DFT results

According to r2SCAN, CdEuLaLi (#216) has a largest atomic moment of 6.98 μB, a magnetisation of 0.00 T, a size of the spin polarisation at Fermi level of 0.0 % and a lead of parallel spins over the best other order of -57 meV per magnetic atom. According to r2SCAN, UCo3B2 (P6/mmm) has a largest atomic moment of 1.69 μB, a magnetisation of 0.30 T, a size of the spin polarisation at Fermi level of 17 % and a lead of parallel spins over the best other order of 32 meV per magnetic atom. At the r2SCAN level, Co2Y5Te2 (#63) shows a largest atomic moment of 1.44 μB, a magnetisation of 0.01 T, a size of the spin polarisation at Fermi level of 5 % and a lead of parallel spins over the best other order of 4 meV per magnetic atom. At the HSE06 level, PdNi2Cl6 (#164) shows a largest atomic moment of 1.69 μB, a magnetisation of 0.11 T and a lead of parallel spins over the best other order of 0.0 meV per magnetic atom. At the r2SCAN level, PdMn2O4 (#74) shows a largest atomic moment of 3.79 μB, a magnetisation of 0.90 T, a size of the spin polarisation at Fermi level of 12 % and a lead of parallel spins over the best other order of 21 meV per magnetic atom. According to r2SCAN+U, NaCrO2 (R3m) has a largest atomic moment of 2.44 μB, a magnetisation of 0.00 T and a lead of parallel spins over the best other order of -28 meV per magnetic atom. According to r2SCAN, LiCrSe2 (R-3m) has a largest atomic moment of 2.96 μB, a magnetisation of 0.00 T and a lead of parallel spins over the best other order of -1.3 meV per magnetic atom. According to r2SCAN, CoCs2O3 (#12) has a largest atomic moment of 2.72 μB, a magnetisation of 0.00 T and a lead of parallel spins over the best other order of -122 meV per magnetic atom. According to r2SCAN+rVV10, Ni3MnP (#129) has a largest atomic moment of 3.41 μB, a magnetisation of 0.00 T, a size of the spin polarisation at Fermi level of 0.0 % and a lead of parallel spins over the best other order of -29 meV per magnetic atom. At the r2SCAN level, ScCo2 (Fd-3m) shows a largest atomic moment of 1.53 μB, a magnetisation of 0.60 T, a size of the spin polarisation at Fermi level of 61 % and a lead of parallel spins over the best other order of 72 meV per magnetic atom. According to PBE, Pd5Mn2Ge (#123) has a largest atomic moment of 3.96 μB, a magnetisation of 0.00 T, a size of the spin polarisation at Fermi level of 0.0 % and a lead of parallel spins over the best other order of -14.1 meV per magnetic atom. At the r2SCAN+U level, Fe3GeO6 (Cc) shows a largest atomic moment of 3.92 μB, a magnetisation of 0.97 T and a lead of parallel spins over the best other order of -113 meV per magnetic atom.